Computed values

1. Co2Zn (space group P21/m): DFT (r2SCAN) lead of parallel spins over the best other order 51 meV per magnetic atom
2. PdSbO₄ (space group Cmmm, #65): DFT (r2SCAN) lead of parallel spins over the best other order -17 meV per magnetic atom
3. NaGdOs₃Si₃ (space group P4/nmm, #129): DFT (r2SCAN) (remark: the magnetic order is undecided) lead of parallel spins over the best other order 0.0 meV per magnetic atom
4. NaU2Hf4P7 (space group P-6m2): DFT (r2SCAN) (remark: the magnetic order is undecided) lead of parallel spins over the best other order -2 meV per magnetic atom
5. Ti₃CrC₄ (space group R3̄m, #166): DFT (r2SCAN) lead of parallel spins over the best other order -9 meV per magnetic atom
6. BaFeO₂ (space group P4₂/mmc, #131): r2SCAN+U lead of parallel spins over the best other order -121 meV per magnetic atom
7. NaIrO₃ (space group R3̄, #148): DFT (r2SCAN) lead of parallel spins over the best other order -15.6 meV per magnetic atom
8. EuRhAsF (space group P4/nmm, #129): DFT (r2SCAN) lead of parallel spins over the best other order -13 meV per magnetic atom